First-principles data

[GGA-PBEsol] trigonal B6N3P2As [P3m1]: density of states within about 0.4 eV of the Fermi energy = 0.053 states/eV per atom
[r²SCAN] rhombohedral GeSb2Se2Te2 [R-3m], (10-11) slab, film thickness 10.6 Å: theoretical minimum vertical band gap = 0.205 eV
[GGA-PBEsol] monoclinic CuCdGaS3 [Cm], (010) slab, film thickness 7.7 Å: E_vac − E_CBM = 4.0 eV
[r2SCAN+SOC] tetragonal Ti2TaSn [P42/mmc], neutral tantalum vacancy (V_Ta), supercell size: 32 atoms: density of states within about 0.4 eV of the Fermi energy = 1.242 states/eV per atom
[GGA-PBEsol] wolframite nickel(II) tungstate, iron substituting for nickel (Fe_Ni), sublattice concentration 1/4: total spin magnetic moment of the cell = 10 Bohr magnetons, maximum local spin moment = 3.727 Bohr magnetons
[r²SCAN] tetragonal TaRuO4 [I41md], (110) slab, film thickness 9.6 Å: surface formation energy = 1.5 J/m2
[PET-OMat-S (machine-learned potential)] tetragonal Ti3CrRu4 [P4/mmm]: elastic tensor component C44 = 94.61 GPa, polycrystalline Poisson's ratio ν (Hill average) = 0.282, polycrystalline longitudinal sound velocity = 6.265 km s⁻¹, transverse acoustic velocity vT in polycrystalline form = 3.452 km s⁻¹, θD^el = 471.8 K
[r²SCAN] HfTiAg2 [P4mm], (110) surface, 7.1 Å film: electron work function = 4.3 eV